Calculated properties

Within LAK with a full core hole on r2SCAN geometries, an O atom (neighbours In at 2.07 Å (which has 6 O), In at 2.24 Å (6 O), In at 2.25 Å (6 O), In at 2.28 Å (6 O)) in In2O3 with an amorphous structure (pristine structure from quench run 4, 1 eV line broadening, absolute energy scale set by the measured peak of ZnO) (remark: such values missed their lab check; a learned potential made the glass) is found to have an O K-edge absorption onset at a cross section of 0.25 Mb of 531.24 eV, a centre of gravity of the oxygen K-edge X-ray absorption spectrum over 528–548 eV of 538.22 eV, a X-ray absorption peak energy Ep (O K edge, 1st of 3 peaks) of 533.5 eV, a photon energy of O K-edge absorption peak 2 of 3 of 537.7 eV and a position of the 3rd of 3 oxygen K-edge X-ray absorption peaks of 545.0 eV.
An O atom (neighbours Ga at 1.89 Å (which has 5 O), Ga at 1.94 Å (5 O), In at 2.05 Å (6 O)) in amorphous In-Ga-Zn oxide (In:Ga:Zn = 2:1:1) (defect-free, quenched sample 4, 1 eV broadening, energy scale calibrated to ZnO's measured peak) was studied in LAK with a full core hole on r2SCAN geometries (remark: such values missed their lab check; a learned potential made the glass), where its O K-edge absorption onset at a cross section of 0.25 Mb equals 532.15 eV, its centre of gravity of the oxygen K-edge X-ray absorption spectrum over 528–548 eV equals 539.27 eV, its X-ray absorption peak energy Ep (O K edge, 1st of 3 peaks) equals 533.8 eV, its photon energy of O K-edge absorption peak 2 of 3 equals 540.2 eV and its position of the 3rd of 3 oxygen K-edge X-ray absorption peaks equals 545.3 eV.
Within LAK with a full core hole on r2SCAN geometries, an O atom (neighbours Zn at 1.85 Å (which has 3 O), In at 2.09 Å (5 O), Zn at 2.10 Å (4 O), Zn at 2.22 Å (4 O); 2.76 Å from the defect) at an O vacancy (charge 0; the missing O was bonded to 2 In and 3 Zn; nearest metals Zn at 1.7 Å, In at 2.0 Å, Zn at 2.2 Å, Zn at 2.6 Å and In at 2.6 Å) in a-In-Zn-O (cation ratio In:Zn = 1:1) (spectrum broadened by 1 eV, photon energies calibrated using the experimental ZnO peak) (remark: such values missed their lab check; a learned potential made the glass) is found to have an O K-edge absorption onset at a cross section of 0.25 Mb of 531.43 eV, a centre of gravity of the oxygen K-edge X-ray absorption spectrum over 528–548 eV of 538.34 eV, a X-ray absorption peak energy Ep (O K edge, 1st of 3 peaks) of 533.5 eV, a photon energy of O K-edge absorption peak 2 of 3 of 537.0 eV and a position of the 3rd of 3 oxygen K-edge X-ray absorption peaks of 546.5 eV.
Within LAK with a full core hole on r2SCAN geometries, an O atom (neighbours In at 2.06 Å (which has 5 O), In at 2.10 Å (5 O), In at 2.12 Å (5 O), Zn at 2.23 Å (5 O)) in low-density non-crystalline InGaZnO4 (mass density 5.53 g/cm³) (pristine structure from quench run 4, 1 eV line broadening, absolute energy scale set by the measured peak of ZnO) (remark: such values missed their lab check; a learned potential made the glass) is found to have an O K-edge absorption onset at a cross section of 0.25 Mb of 531.74 eV, a centre of gravity of the oxygen K-edge X-ray absorption spectrum over 528–548 eV of 538.36 eV, a X-ray absorption peak energy Ep (O K edge, 1st of 4 peaks) of 534.1 eV, a photon energy of O K-edge absorption peak 2 of 4 of 535.7 eV, a position of the 3rd of 4 oxygen K-edge X-ray absorption peaks of 540.0 eV and an O K-edge NEXAFS peak position (4th of 4) of 542.4 eV.
Within LAK with a full core hole on r2SCAN geometries, an O atom (neighbours Ga at 1.86 Å (which has 5 O), Zn at 1.88 Å (4 O), In at 2.20 Å (5 O); 3.08 Å from the defect) at an O vacancy (charge 0; the missing O was bonded to 3 In; nearest metals In at 1.8 Å, In at 2.0 Å, In at 2.6 Å, Ga at 3.4 Å and Ga at 4.0 Å) in amorphous In-Ga-Zn oxide (In:Ga:Zn = 1:2:1) (1 eV broadening, energy scale calibrated to ZnO's measured peak) (remark: such values missed their lab check; a learned potential made the glass; includes a lasting rearrangement of the glass) is found to have an O K-edge absorption onset at a cross section of 0.25 Mb of 531.76 eV, a centre of gravity of the oxygen K-edge X-ray absorption spectrum over 528–548 eV of 538.74 eV, a X-ray absorption peak energy Ep (O K edge, 1st of 4 peaks) of 533.6 eV, a photon energy of O K-edge absorption peak 2 of 4 of 535.2 eV, a position of the 3rd of 4 oxygen K-edge X-ray absorption peaks of 537.2 eV and an O K-edge NEXAFS peak position (4th of 4) of 541.3 eV.
Within r2SCAN with half a core hole, an O atom (neighbours Zn at 2.07 Å (which has 4 O), In at 2.13 Å (5 O), In at 2.17 Å (6 O), In at 2.18 Å (6 O)) in amorphous InGaZnO_x (In/Ga/Zn molar ratio 5/1/3) (pristine structure from quench run 4, 1 eV line broadening, absolute energy scale set by the measured peak of ZnO) (remark: such values missed their lab check; a learned potential made the glass) is found to have an O K-edge absorption onset at a cross section of 0.25 Mb of 531.50 eV, a centre of gravity of the oxygen K-edge X-ray absorption spectrum over 528–548 eV of 538.41 eV, a X-ray absorption peak energy Ep (O K edge, 1st of 4 peaks) of 533.4 eV, a photon energy of O K-edge absorption peak 2 of 4 of 535.3 eV, a position of the 3rd of 4 oxygen K-edge X-ray absorption peaks of 538.8 eV and an O K-edge NEXAFS peak position (4th of 4) of 540.4 eV.
Within r2SCAN with a full core hole, an O atom (neighbours Zn at 1.89 Å (which has 3 O), Zn at 1.97 Å (4 O), Zn at 2.04 Å (4 O), Zn at 2.12 Å (4 O); 3.14 Å from the defect) at an O vacancy (charge +2; the missing O was bonded to 1 In and 3 Zn; nearest metals Zn at 2.2 Å, Zn at 2.6 Å, In at 2.7 Å, Zn at 2.7 Å and Zn at 3.3 Å) in amorphous InGaZnO_x (In/Ga/Zn molar ratio 3/1/1) (spectrum broadened by 1 eV, photon energies calibrated using the experimental ZnO peak) (remark: such values missed their lab check; a learned potential made the glass) is found to have an O K-edge absorption onset at a cross section of 0.25 Mb of 532.13 eV, a centre of gravity of the oxygen K-edge X-ray absorption spectrum over 528–548 eV of 538.43 eV and an energy of the absorption maximum in the single-peaked O K-edge spectrum of 535.1 eV.
Within r2SCAN with a full core hole, an O atom (neighbours Ga at 1.83 Å (which has 4 O), Zn at 1.99 Å (4 O), Zn at 2.08 Å (5 O), Ga at 2.21 Å (5 O)) in amorphous InGaZnO_x (In/Ga/Zn molar ratio 1/3/6) (pristine structure from quench run 2, 1 eV line broadening, absolute energy scale set by the measured peak of ZnO) (remark: such values missed their lab check; a learned potential made the glass) is found to have an O K-edge absorption onset at a cross section of 0.25 Mb of 532.55 eV, a centre of gravity of the oxygen K-edge X-ray absorption spectrum over 528–548 eV of 538.51 eV, a X-ray absorption peak energy Ep (O K edge, 1st of 3 peaks) of 534.9 eV, a photon energy of O K-edge absorption peak 2 of 3 of 541.0 eV and a position of the 3rd of 3 oxygen K-edge X-ray absorption peaks of 543.7 eV.
Within LAK with a full core hole on r2SCAN geometries, an O atom (neighbours In at 2.10 Å (which has 6 O), In at 2.12 Å (6 O), In at 2.13 Å (6 O)) in amorphous InGaZnO_x (In/Ga/Zn molar ratio 4/2/3) (pristine structure from quench run 1, 1 eV line broadening, absolute energy scale set by the measured peak of ZnO) (remark: such values missed their lab check; a learned potential made the glass) is found to have an O K-edge absorption onset at a cross section of 0.25 Mb of 531.49 eV, a centre of gravity of the oxygen K-edge X-ray absorption spectrum over 528–548 eV of 538.04 eV, a X-ray absorption peak energy Ep (O K edge, 1st of 2 peaks) of 533.0 eV and a photon energy of O K-edge absorption peak 2 of 2 of 538.4 eV.
An O atom (neighbours Zn at 1.98 Å (which has 4 O), In at 2.07 Å (4 O), Zn at 2.09 Å (4 O), Zn at 2.13 Å (4 O); 2.54 Å from the defect) at an O vacancy (charge +2; the missing O was bonded to 2 In and 2 Zn; nearest metals In at 2.5 Å, Zn at 2.6 Å, Zn at 2.6 Å, Zn at 2.6 Å and In at 2.7 Å) in amorphous InGaZnO_x (In/Ga/Zn molar ratio 5/1/6) (spectrum broadened by 1 eV, photon energies calibrated using the experimental ZnO peak) was studied in LAK with a full core hole on r2SCAN geometries (remark: such values missed their lab check; a learned potential made the glass), where its O K-edge absorption onset at a cross section of 0.25 Mb equals 530.74 eV, its centre of gravity of the oxygen K-edge X-ray absorption spectrum over 528–548 eV equals 538.56 eV, its X-ray absorption peak energy Ep (O K edge, 1st of 5 peaks) equals 533.1 eV, its photon energy of O K-edge absorption peak 2 of 5 equals 534.7 eV, its position of the 3rd of 5 oxygen K-edge X-ray absorption peaks equals 537.4 eV and its O K-edge NEXAFS peak position (4th of 5) equals 539.3 eV.
Within r2SCAN with half a core hole, an O atom (of a hydroxyl; neighbours Ga at 1.83 Å (which has 4 O), In at 2.16 Å (6 O); H at 1.004 Å; 1.0 Å from the defect) at interstitial H (charge +1; as a hydroxyl; nearest metals Ga at 2.3 Å, Ga at 2.5 Å, Ga at 2.6 Å, In at 2.7 Å and In at 3.5 Å) in amorphous InGaZnO_x (In/Ga/Zn molar ratio 2/2/1) (spectrum broadened by 1 eV, photon energies calibrated using the experimental ZnO peak) (remark: such values missed their lab check; a learned potential made the glass; includes a lasting rearrangement of the glass) is found to have an O K-edge absorption onset at a cross section of 0.25 Mb of 533.64 eV, a centre of gravity of the oxygen K-edge X-ray absorption spectrum over 528–548 eV of 540.27 eV, a X-ray absorption peak energy Ep (O K edge, 1st of 4 peaks) of 535.9 eV, a photon energy of O K-edge absorption peak 2 of 4 of 538.5 eV, a position of the 3rd of 4 oxygen K-edge X-ray absorption peaks of 541.1 eV and an O K-edge NEXAFS peak position (4th of 4) of 544.7 eV.
Within LAK with a full core hole on r2SCAN geometries, an O atom (neighbours Zn at 1.96 Å (which has 4 O), Ga at 1.98 Å (6 O), In at 2.19 Å (5 O), Zn at 2.28 Å (5 O)) in amorphous InGaZnO_x (In/Ga/Zn molar ratio 1/3/2) (pristine structure from quench run 1, 1 eV line broadening, absolute energy scale set by the measured peak of ZnO) (remark: such values missed their lab check; a learned potential made the glass) is found to have an O K-edge absorption onset at a cross section of 0.25 Mb of 531.87 eV, a centre of gravity of the oxygen K-edge X-ray absorption spectrum over 528–548 eV of 538.45 eV, a X-ray absorption peak energy Ep (O K edge, 1st of 4 peaks) of 534.6 eV, a photon energy of O K-edge absorption peak 2 of 4 of 537.8 eV, a position of the 3rd of 4 oxygen K-edge X-ray absorption peaks of 540.0 eV and an O K-edge NEXAFS peak position (4th of 4) of 543.7 eV.
An O atom (of a hydroxyl; neighbours Ga at 2.04 Å (which has 5 O), Ga at 2.07 Å (5 O), Zn at 2.13 Å (5 O); H at 0.974 Å; 0.97 Å from the defect) at interstitial H (charge +1; as a hydroxyl; nearest metals Ga at 2.3 Å, Zn at 2.4 Å, Ga at 2.5 Å, Ga at 2.9 Å and In at 3.3 Å) in amorphous In-Ga-Zn oxide (In:Ga:Zn = 2:1:2) (1 eV broadening, energy scale calibrated to ZnO's measured peak) was studied in r2SCAN with half a core hole (remark: such values missed their lab check; a learned potential made the glass; includes a lasting rearrangement of the glass), where its O K-edge absorption onset at a cross section of 0.25 Mb equals 534.55 eV, its centre of gravity of the oxygen K-edge X-ray absorption spectrum over 528–548 eV equals 540.31 eV, its X-ray absorption peak energy Ep (O K edge, 1st of 3 peaks) equals 536.6 eV, its photon energy of O K-edge absorption peak 2 of 3 equals 540.1 eV and its position of the 3rd of 3 oxygen K-edge X-ray absorption peaks equals 544.2 eV.
Within r2SCAN with half a core hole, an O atom (neighbours Ga at 1.89 Å (which has 4 O), Ga at 1.90 Å (3 O), Zn at 2.05 Å (4 O), Zn at 2.37 Å (4 O); 2.36 Å from the defect) at an O vacancy (charge 0; the missing O was bonded to 1 In, 1 Ga and 2 Zn; nearest metals Ga at 1.7 Å, In at 1.9 Å, Zn at 2.4 Å, Zn at 2.9 Å and Zn at 2.9 Å) in amorphous InGaZnO_x (In/Ga/Zn molar ratio 3/1/2) (spectrum broadened by 1 eV, photon energies calibrated using the experimental ZnO peak) (remark: such values missed their lab check; a learned potential made the glass; includes a lasting rearrangement of the glass) is found to have an O K-edge absorption onset at a cross section of 0.25 Mb of 532.45 eV, a centre of gravity of the oxygen K-edge X-ray absorption spectrum over 528–548 eV of 538.79 eV, a X-ray absorption peak energy Ep (O K edge, 1st of 3 peaks) of 534.8 eV, a photon energy of O K-edge absorption peak 2 of 3 of 537.5 eV and a position of the 3rd of 3 oxygen K-edge X-ray absorption peaks of 546.3 eV.
Within r2SCAN with a full core hole, an O atom (neighbours Ga at 1.86 Å (which has 4 O), In at 2.11 Å (5 O), In at 2.17 Å (5 O)) in a-In-Ga-O (cation ratio In:Ga = 1:1) (pristine structure from quench run 2, 1 eV line broadening, absolute energy scale set by the measured peak of ZnO) (remark: such values missed their lab check; a learned potential made the glass) is found to have an O K-edge absorption onset at a cross section of 0.25 Mb of 531.76 eV, a centre of gravity of the oxygen K-edge X-ray absorption spectrum over 528–548 eV of 538.22 eV, a X-ray absorption peak energy Ep (O K edge, 1st of 3 peaks) of 533.7 eV, a photon energy of O K-edge absorption peak 2 of 3 of 537.4 eV and a position of the 3rd of 3 oxygen K-edge X-ray absorption peaks of 545.0 eV.
Within r2SCAN with half a core hole, the mean spectrum of 8 random O atoms in amorphous In-Ga oxide (In:Ga = 3:1) (defect-free, quenched sample 4, 1 eV broadening, energy scale calibrated to ZnO's measured peak) (remark: such values missed their lab check; a learned potential made the glass) is found to have an O K-edge absorption onset at a cross section of 0.25 Mb of 531.69 eV, a centre of gravity of the oxygen K-edge X-ray absorption spectrum over 528–548 eV of 538.71 eV, a X-ray absorption peak energy Ep (O K edge, 1st of 2 peaks) of 534.0 eV and a photon energy of O K-edge absorption peak 2 of 2 of 538.1 eV.